First-principles data

MACE-MPA-0 (machine-learned potential) run on HfTaO4 in #115 finished: formation enthalpy = -3.12 eV atom⁻¹
PBEsol run on Li4NiF7 in #216 finished: formation enthalpy = -2.41 eV atom⁻¹
LDA run on Al4Sb2AsP in #111 (remark: doubtful: it includes the strain energy of another functional's geometry) finished: formation enthalpy = -0.28 eV atom⁻¹
PBE+D3(BJ) run on TiSnS3Se in #156 finished: formation enthalpy = -0.87 eV atom⁻¹
r²SCAN run on HfSSe, sheet finished: formation enthalpy = -1.68 eV atom⁻¹
PBEsol run on spinel germanium nitride (remark: doubtful: it includes the strain energy of another functional's geometry) finished: formation enthalpy = -0.14 eV atom⁻¹; vs lab value: Ge3N4 (phase not stated): formation enthalpy = -65.3 kJ/mol, or -0.0967 eV/atom (298 K)
LDA run on SbNbSe4 in P-6m2 finished: formation enthalpy = -0.39 eV atom⁻¹
PBE run on TiSSe, 2D form finished: formation enthalpy = -1.21 eV atom⁻¹
PBE run on Nb4ZrN5 in #166 (remark: doubtful: it includes the strain energy of another functional's geometry) finished: formation enthalpy = -1.33 eV atom⁻¹
PBE+U run on CsFeAs3O9 in P-6c2 finished: formation enthalpy = -1.71 eV atom⁻¹
r²SCAN run on HfPdTe2S2 in #10 finished: formation enthalpy = -0.71 eV atom⁻¹
PBE run on MgMnS2 in C2/m finished: formation enthalpy = -0.96 eV atom⁻¹